Simulation summary

Ru substitutional at the Mo site of freestanding single-layer 2H-MoTe2 by HSE (remark: such sites, shapes and spins missed their lab check) => total spin moment, charge state 0 0.0 μ_B, nearest-neighbor Ru–Te distance in charge state 0 2.57 Å, Bader charge on Ru (q = 0) -0.18 e, nearest-neighbor Ru–Te distance in charge state -1 2.58 Å, Bader charge on Ru (q = -1) -0.16 e
a C dangling bond (backed by three Si, a C adatom over a second-layer C) with added F near the interface of SiO2 on the polar faces of 4H-SiC, 0.4 Å into the amorphous SiO2 from interface 1, the Si face, (0001), of 4H-SiC against SiO2 by HSE (remark: one site in one model) => total spin magnetic moment (q = 0) 0.00 μ_B, F–C bond length, the shortest bond of the F atom, in charge state 0 1.333 Å, q_IAO(F), charge state 0 -0.26 e